First-principles data

When the gas-phase reaction SrI2 → SrI + I is calculated with a collision-limit estimate on CCSD(T)//PBE0-D3(BJ) (remark: not checked against measurements), the log10 of an upper bound on the high-pressure rate constant in s⁻¹ (200 °C) is -22.5, the log10 of an upper bound on the high-pressure rate constant in s⁻¹ (300 °C) is -15.8 and the log10 of an upper bound on the high-pressure rate constant in s⁻¹ (400 °C) is -11.1. We ran a collision-limit estimate on PBE0-D3(BJ) on the gas-phase reaction [In(NEt2)]2 → 2 In(NEt2) (remark: not checked against measurements) and found that its log10 of an upper bound on the high-pressure rate constant in s⁻¹ (200 °C) is 7.6, its log10 of an upper bound on the high-pressure rate constant in s⁻¹ (300 °C) is 9.6 and its log10 of an upper bound on the high-pressure rate constant in s⁻¹ (400 °C) is 10.9. We ran a collision-limit estimate on r²SCAN-D4//PBE0-D3(BJ) on the gas-phase reaction RuCp(allyl)(CO) → Ru(allyl)(CO) + Cp (remark: not checked against measurements) and found that its log10 of an upper bound on the high-pressure rate constant in s⁻¹ (200 °C) is -23.7, its log10 of an upper bound on the high-pressure rate constant in s⁻¹ (300 °C) is -15.9 and its log10 of an upper bound on the high-pressure rate constant in s⁻¹ (400 °C) is -10.4. When the gas-phase reaction BH2(NiPr2) → BH2 + NiPr2 is calculated with a collision-limit estimate on r²SCAN-D4//PBE0-D3(BJ) (remark: not checked against measurements), the log10 of an upper bound on the high-pressure rate constant in s⁻¹ (200 °C) is -37.0, the log10 of an upper bound on the high-pressure rate constant in s⁻¹ (300 °C) is -27.1 and the log10 of an upper bound on the high-pressure rate constant in s⁻¹ (400 °C) is -20.2. When the gas-phase reaction TeMeCl → TeCl + Me is calculated with a collision-limit estimate on ωB97M-V//PBE0-D3(BJ) (remark: not checked against measurements; spin-orbit coupling is treated only roughly), the log10 of an upper bound on the high-pressure rate constant in s⁻¹ (200 °C) is -7.0, the log10 of an upper bound on the high-pressure rate constant in s⁻¹ (300 °C) is -2.9 and the log10 of an upper bound on the high-pressure rate constant in s⁻¹ (400 °C) is 0.1. When the gas-phase reaction AsMeCl2 → AsCl2 + Me is calculated with a collision-limit estimate on ωB97M-V//PBE0-D3(BJ) (remark: not checked against measurements), the log10 of an upper bound on the high-pressure rate constant in s⁻¹ (200 °C) is -10.8, the log10 of an upper bound on the high-pressure rate constant in s⁻¹ (300 °C) is -5.8 and the log10 of an upper bound on the high-pressure rate constant in s⁻¹ (400 °C) is -2.2. When the gas-phase reaction InCl(NMe2)2 → InCl(NMe2) + NMe2 is calculated with a collision-limit estimate on PBE0-D3(BJ) (remark: not checked against measurements; a structure keeps a stray imaginary mode), the log10 of an upper bound on the high-pressure rate constant in s⁻¹ (200 °C) is -1.1, the log10 of an upper bound on the high-pressure rate constant in s⁻¹ (300 °C) is 2.7 and the log10 of an upper bound on the high-pressure rate constant in s⁻¹ (400 °C) is 5.4. We ran a collision-limit estimate on CCSD(T)//PBE0-D3(BJ) on the gas-phase reaction MoF4(OH) → MoF4 + OH (remark: not checked against measurements) and found that its log10 of an upper bound on the high-pressure rate constant in s⁻¹ (200 °C) is -18.3, its log10 of an upper bound on the high-pressure rate constant in s⁻¹ (300 °C) is -12.0 and its log10 of an upper bound on the high-pressure rate constant in s⁻¹ (400 °C) is -7.6.